Simulation summary

With optB88-vdW//rev-vdW-DF2, we obtain for zincblende BrCu (remark: not checked against measurements) a ΔfH at T = 298 K, harmonic, referenced to Cu(s) + Br2(g) at p(Br2) = 1 bar of -0.445 eV atom⁻¹.
With PBE0-D3(BJ), we obtain for gaseous SnMe3(SH) a Sn-L bond length (L bound through C) of 2.139 Å, a Sn-L bond length (L bound through S) of 2.427 Å, a q(Sn) of the central atom, IAO of 1.15 e and a Q_Bader of the central Sn of 1.61 e.
Calculations on Sn replacing Zn, plus added H, near the interface of an amorphous Al2O3 layer on amorphous InGaZn4O7 (6.8 Å deep in a-InGaZn4O7, measured from interface 1) with HSE06 (remark: one site in one model; this method missed its lab check) yield an isotropic 119Sn hyperfine parameter at the most spin-polarized atom in charge state +2 of -12346.8 MHz.
With rev-vdW-DF2, we obtain for the reaction Al(Me-amd)(CH3)* → Al(CH3)* + Me-amd* on Ru(0001) (Me-amd: N,N'-dimethylacetamidinate) a TS Al···N distance (bond cleavage) of 2.76 Å, a magnitude of the TS imaginary frequency with the slab atoms held fixed of 111 cm^-1, a q_Bader(ads) at the TS of 0.64 e and a ΔZPE‡ (forward) of 0.01 eV.
With r2SCAN on r2SCAN+rVV10 geometries, we obtain for a C atom (in a molecule with no bond to the surface; bonded to 3 H and O) of intact adsorbed SiMe3(OMe) on α-cristobalite SiO2(101) with 4.9 single silanols per nm² (coverage 0.61 per nm²) a Q_Bader of C (ground state) of 0.43 e, a q_Bader(C) with the core hole (hole charge included) of -0.59 e and a core-hole-induced increase in the adsorbate's Bader electron count (overestimates CT) of 0.06.
Calculations on an O atom (bonded to 2 Si at 1.61 to 1.64 Å with an angle of 165°; 1.6 Å from the defect's centre; 0.3 Å into the amorphous SiO2 from the interface) at a Si dangling bond (backed by two Si and one O) (charge 0; spin moment 1 μB; 0.8 Å into the Si from the interface) in a stack of SiO2 on Si(001) under 1.5% biaxial tension with HSE06 (remark: one small model of the interface) yield a q_IAO(O) in the ground state of -0.90 e.
With DD-RSH-CAM, we obtain for a Na_i center in OZn (remark: a lower state may be missing; this method missed its lab check) a highest stable charge q of 1 e and a lowest stable charge state of 0.00 e.
Calculations on an As_i center in Al7InN8 (Cm) (ordered alloy) with r²SCAN (remark: the spin is unsure; a lower state may be missing) yield a number of unpaired spins in charge state +3 of 0.0, a number of unpaired spins in charge state +1 of 2, a number of unpaired spins in charge state 0 of 1, a number of unpaired spins in charge state -1 of 0.0, an As site-projected magnetic moment inside the PAW augmentation sphere, defect charge +1 of 0.50 Bohr magnetons and an As site-projected magnetic moment inside the PAW augmentation sphere, defect charge 0 of 0.31 Bohr magnetons.
Calculations on AlLuPt (Pnma) (r2SCAN cell and atomic positions, with c > a > b) with LAK + Boltzmann transport with a constant mean free path (remark: not checked against measurements) yield a relative resistivity change in a transverse magnetic field (orbital effect, averaged over three axes, B times mean free path of 100 T nm) of 1.9 %, a relative resistivity change in a transverse magnetic field (orbital effect, averaged over three axes, B times mean free path of 1000 T nm) of 41 %, an orbital Δρ∥/ρ0 averaged over three axes at Bℓ = 100 T·nm of 0.60 % and an orbital Δρ∥/ρ0 averaged over three axes at Bℓ = 1000 T·nm of 9.5 %.
Calculations on B2Cu5Pd5 (F-43m) (after r2SCAN structural relaxation) with LAK yield a ⟨vF⟩ of 4.49 ×10⁵ m/s.
With r2SCAN+rVV10 with PBEsol's Born charges and ε∞, we obtain for rutile TiO2 with 2 Al_Ti and 1 V_O per 16-f.u. cell (most stable structure found, P1 symmetry, monodomain (101) film epitaxially constrained to SnO2, axes referred to ideal rutile, evaluated at fixed strain and 0 K) (remark: this method missed its lab check; the rutile cell can't hold a distortion that may lower it; for one orientation of the dopants; r2SCAN+rVV10 missed a lab check of how strain shifts anatase's soft mode; undoped rutile TiO2 comes out much too soft) an induced OOP polarization at 1 MV/cm (dielectrically softer sense) of 7.72 μC/cm2 and an electrostatic energy density stored at 1 MV/cm in the dielectrically softer direction along the film normal of 3.94 J/cm³.
Calculations on Ta at the Σ3(111)[1-10] coherent twin boundary in fcc Cu (replacing Cu, 6.02 solute atoms per nm²) with PBEsol + Landauer transport (remark: the same calculation in r2SCAN missed its lab check on pure metals' clean boundaries; the solute hardly binds there; the solute's site lies off the boundary plane; may not be converged) yield a ΔγGB (specific resistance change from the clean GB) of 1.08 fΩ m², an areal resistance of 1.11 fΩ m², a mean electron reflectance of 55.3 % and a G/A (Landauer) of 0.4980 ×10¹⁵ S/m².